crystal & case & functional & remark & result \\
\hline
(001)-oriented silicon with a clean 2×1 surface & reaction SiH3Cl(g) → SiH2Cl* + H* (dissociative adsorption) at facing atoms of two dimer rows (bare Si and bare Si), 2.36 nm² supercell & transition-state theory on rev-vdW-DF2//r²SCAN+rVV10 & r2SCAN+rVV10 missed its lab check on barriers & log10 of the rate constant of crossing the barrier in s⁻¹ (from the adsorbed state, 800 °C) 11.9; log10 of the rate constant of crossing the barrier in s⁻¹ (from the adsorbed state, 1000 °C) 12.0 \\
bare silicon (001) wafer surface, 2×1 reconstructed & reaction SiH3CH3(g) → SiH2CH3* + H* (dissociative adsorption; SiH2CH3 goes to the Ge atom and H to the Si atom) at the two atoms of one dimer (bare Si and bare Ge), 2.36 nm² surface cell & transition-state theory on rev-vdW-DF2//r²SCAN+rVV10 & r2SCAN+rVV10 missed its lab check on barriers & log10 of the rate constant of crossing the barrier in s⁻¹ (from the adsorbed state, 800 °C) 10.1; log10 of the rate constant of crossing the barrier in s⁻¹ (from the adsorbed state, 1000 °C) 10.5 \\
α-cristobalite SiO2(101) with 4.9 single silanols per nm² & reaction O-H* + Si(OEt)4 → O-Si(OEt)3* + EtOH (first ligand exchange), 1.63 nm² cell & transition-state theory on r²SCAN+rVV10 & this method missed its lab check on barriers & log10 of the rate constant of crossing the barrier in s⁻¹ (from the adsorbed state, 100 °C) -3.9; log10 of the rate constant of crossing the barrier in s⁻¹ (from the adsorbed state, 200 °C) -0.4; log10 of the rate constant of crossing the barrier in s⁻¹ (from the adsorbed state, 300 °C) 1.8; log10 of the rate constant of crossing the barrier in s⁻¹ (from the adsorbed state, 400 °C) 3.4 \\